DFT results

Compound & Symmetry & System & Method & Remark & Result \\
\hline
OH on Rh(211) with 1.7 preadsorbed MeCp ligands per nm² & - & A = 1.78 nm² & rev-vdW-DF2 & this method missed its lab check on clean surfaces; the layer has a lower arrangement that the search missed; the clean surface's cell may differ in width & change in adsorption energy from the clean surface (positive if weaker) -0.04 eV \\
AlN(0001), with three F for every four top Al atoms & - & surface F atom (bonded to Al; 0.3 Å below the adsorbate-free surface's top heavy atom) beside intact adsorbed CO, coverage 1.00 per nm² & HSE06 ΔSCF on r2SCAN+rVV10 geometries & its lab check passed, but had no case like this; the slab has an unscreened polarization field; the slab's own field lowers the top's lines by roughly 0.55 eV against the substrate's; a bond of the surface opens & core-level F 1s binding energy (from the vacuum level of the adsorbate-free surface, calibrated to one measured line) 691.05 eV \\
Hf(NEtMe)4 adsorbed on bare MgO(100) & - & coverage 0.71 per nm², intact & HSE06-D3//r2SCAN+rVV10 & not checked against measurements & adsorption energy (negative if bound) -2.32 eV \\
indium gallium oxide (amorphous, 1 In per 5 Ga) & - & O atom (bonded to 1 In and 2 Ga; 3.65 Å from the defect) at interstitial H (charge -1; as H on metal; nearest metals Ga at 1.5 Å, In at 2.2 Å, Ga at 2.7 Å, Ga at 3.1 Å and Ga at 3.2 Å) & LAK on r2SCAN geometries & such values missed their lab check; a learned potential made the glass; usually not the lowest form at this charge & quadrupole coupling C_Q of ¹⁷O 4.92 MHz \\
third transition state in the aqueous cleavage of the Si-Si bond of SiH(OH)-SiH2 in the ring SiH(OH)(SiH2)5 (a cluster model of amorphous silicon) by F⁻ & - & 3 further explicit waters, etchant at 1 mol/L, associative path; at this point: H transfer & B3LYP-D4/C-PCM & - & Si-Si distance (bond to the leaving group) 4.065 Å; magnitude of the imaginary frequency 827 cm-1 \\
interstitial H close to the interface of HfO2 on the Ga-terminated (001) surface of GaAs & - & 0.1 Å into the GaAs from interface 2, the lower cation-terminated (001) face of GaAs against HfO2, bonded to 1 O at charge +1, bonded to 1 Ga + 1 Hf at charge -1 & TASK & one site in one model; shallow levels aren't counted & stable charge with the Fermi level at the VBM of GaAs 1 e; stable charge with the Fermi level at the CBM of GaAs -1 e \\
rhombohedral BaTiO3 & R3m & palladium on the barium site & r2SCAN meta-GGA & the spin is unsure & local moment on the Pd atom (charge -1, in its PAW sphere) 0.80 μB \\
Fe_5/h-BN monolayer & - & lowest-energy 2D structure, lying flat & r2SCAN+rVV10 & - & shortest Fe-Fe distance within the cluster 2.28 Å; shortest distance to a surface N atom 2.09 Å; net Bader charge on the cluster 0.74 e; net Hirshfeld spin moment on the cluster 16.3 μB; adhesion energy against the free cluster frozen in this shape (positive if bound) 1.43 eV \\
gaseous Ni(C2H5)Cl2I & - & - & ωB97M-V//ωB97X-D3(BJ) & spin-contaminated; a ground state's spin is unsure; a species has a lower, rearranged form & ground-state spin multiplicity 3 \\
α-cristobalite SiO2(101) with 4.9 single silanols per nm² & - & band of the Si-O stretch of OH bonded to Si (the lower in wavenumber of 2 such; one mode per cell) at the reacting site after the step O-SiMe3* + ZnEt2 → O-ZnEt* + SiMe3Et (earlier: SiMe3(NMe2) binds at O-H and loses NMe2 as HNMe2), 1.6 nm² cell & r2SCAN+rVV10 & such values missed their lab check in r2SCAN+rVV10; the product may have lower forms & harmonic wavenumber 895 cm-1; harmonic wavenumber with D in place of H 895 cm-1 \\
an N vacancy near the interface of HfO2 on GaN(0001) & - & 1.5 Å into the GaN from interface 1, the Ga face, (0001), of GaN against HfO2, at a site bonded to 4 Ga & HISS & one site in one model; a metastable level in HSE06; the defect moves or rebonds away from this site; includes a wider rearrangement of the stack; the same calculation in HSE06 missed its lab check & transition level above valence band of GaN (+2/+1) 1.84 eV \\
wurtzite GaN & P63mc & As on N's site next to Mn on Ga's site, charge +2, spin 1, about C3v symmetry & HSE06 hybrid DFT & - & net spin on all the As atoms -0.15 electrons; net spin on all the Ga atoms 0.07 electrons; net spin on all the Mn atoms 2.46 electrons; net spin on all the N atoms -0.38 electrons \\